At the HSE06 hybrid DFT level, BaAg2SnSe4 (I-4) (remark: doubtful: the cell's symmetry or starting geometry may have kept it from a lower structure) shows a calculated bandgap energy of 0.00 eV. Measurements on BaAg2SnSe4 (orthorhombic, I222) find a band gap of 1.42 eV.
At the TASK level, orthorhombic Rb$_{2}$CdSi (Cmcm, no. 63) shows a calculated bandgap energy of 0.80 eV.
At the HSE06 hybrid DFT level, rhombohedral TlRhSe$_{2}$ (R-3m, no. 166) (using the KRhSe$_{2}$ cell parameters) shows a calculated bandgap energy of 0.00 eV.
According to HSE06 hybrid DFT, HgZn3Se3Te (Imm2) has a calculated bandgap energy of 0.99 eV.
At the r2SCAN+D3(BJ) level, triclinic C$_{15}$H$_{26}$O$_{3}$S (P1, no. 1) (pressurized to 0.5 GPa) (remark: doubtful: the cell isn't fully relaxed) shows a calculated bandgap energy of 4.75 eV.
At the SCAN0 level, trigonal Li$_{2}$C$_{2}$N$_{2}$TeSe (P3m1, no. 156) shows a calculated bandgap energy of 4.89 eV.
According to r2SCAN meta-GGA, trigonal WCrSi$_{4}$C$_{6}$ (P3m1, no. 156) (+1.6% (0001) biaxial strain) has a calculated bandgap energy of 0.00 eV.
According to MS1, tetragonal URhGa$_{5}$ (P4/mmm, no. 123) (+1.6% strain applied along the [100] axis) has a calculated bandgap energy of 0.00 eV.